Calculated properties

At the PBEsol+SOC level, substitutional vanadium on the yttrium site (site 1 of 2) in bixbyite Y2O3 (substituted fraction x = 1/16) shows a computed widest gap near the Fermi level of 2.640 eV and a computed gap between filled and empty levels of 0.000 eV. Experimentally, undoped Y2O3 (cubic, Ia-3) has a band gap of 5.6 eV. According to WC, MgCa2S3 (Immm) has a bulk modulus of 65 GPa. According to PBEsol, ZnCo3Te4O12 (P-1) (remark: not the ground state) has a volume of 12 Å³/atom. According to r²SCAN, substitutional cobalt on the ruthenium site (CoRu) (site 2 of 2) in Ru3Nb (I4/mmm) (substituted fraction x = 1/24) has a density of states within about 0.4 eV of the Fermi level of 1.015 states/eV per atom. At the r²SCAN level, the (010) surface of BaSrCrO4 (P21/m) (14.4 Å film) shows a net magnetic moment of 0.3 μB/atom. At the r²SCAN level, the (11-20) face of ZnMg4Se5 (R3m) (film thickness 8.3 Å) shows an electron affinity of 3.2 eV. According to LDA, substitutional tin on the bismuth site (SnBi) (site 2 of 4) in Bi8Ni3La4 (P-4m2) (substituted fraction x = 1/16) has a density of states within about 0.4 eV of the Fermi level of 0.685 states/eV per atom. According to PET-OMat-S (machine-learned potential), Sn8Ge4Pb3Si (Pm) has a highest zone-centre vibration of the computed cell of 285.0 cm⁻¹ and an energy of mixing from Sn2GeSi and Sn2GePb in the R-3m structure of 2.112 meV/atom. At the HSE06+D3(BJ) level, a 2D form of Mo3NbS8 (Cm) (1-layer slab) shows a work function of 6.2 eV. At the HSE06 level, the (100) face of PtRb2As2 (Cmcm) (film thickness 13.2 Å) shows an ionization energy of 2.6 eV. At the LDA level, MoTiSe2Te2 (P3m1) shows a density of states within about 0.4 eV of the Fermi level of 0.504 states/eV per atom. At the SOGGA level, U2N2Te (I4/mmm) shows a density of states within about 0.4 eV of the Fermi level of 1.600 states/eV per atom, a spin polarisation near the Fermi level of 87.27 % and a largest spin moment on one atom of 1.880 μB. At the HSE06 level, the (100) face of Ag2MgGeS4 (I-4) (film thickness 5.6 Å) shows a computed smallest direct gap of 2.817 eV. According to PBEsol, the neutral iridium vacancy (VIr) in Ir3Cr (P6_3/mmc) (in the iridium-rich limit, using a cell of 24 atoms) has a formation energy of 2.7 eV. At the HISS level, a (010) surface slab of WNb (t_film ≈ 11 Å, surface ∥ parent {100}_cubic, outermost W → Re) shows a computed band gap of 0.0 eV. At the r²SCAN level, β-Mn-type Ag2Pd3S shows a volume of 16 Å³/atom. At the r²SCAN level, the neutral molybdenum vacancy (VMo) in Mo2Si3C5 (Cm) (30 atoms per supercell) (remark: doubtful: the average over energy may be far from the value at the Fermi level itself, and can even change the other way) shows a density of states within about 0.4 eV of the Fermi level of 0.365 states/eV per atom. At the PBEsol level, neutral palladium on the gallium site (PdGa) in GaCuPd6 (P4/mmm) (32-atom supercell, referenced to the pure elements) shows a formation energy of 1.5 eV. According to SevenNet-l3i5 (machine-learned potential), Ag3AuAl4O8 (Imm2) has a volume of 11 Å³/atom. According to HSE06, the (101) face of Zn2CuY3 (P4/mmm) (film thickness 9.9 Å) (remark: doubtful: it includes the strain energy of another functional's geometry) has a surface energy of 1.4 J/m2. According to HISS, the (10-11) face of In2Ti2N (R-3m) (film thickness 8.1 Å) (remark: doubtful: it includes the strain energy of another functional's geometry) has a surface energy of 1.7 J/m2. At the PBEsol+DMFT level, Co3Si (I4/mmm) shows a computed band gap of 0.0 eV. In the lab, Co3Si (phase not stated) shows a band gap of 0 eV (metallic, no gap). At the HSE06 level, the (110) face of MoV2Ti (F-43m) (film thickness 6.5 Å) shows a work function of 4.8 eV. At the PBEsol level, Mo8P5 (Pm) shows a density of states within about 0.4 eV of the Fermi level of 0.556 states/eV per atom.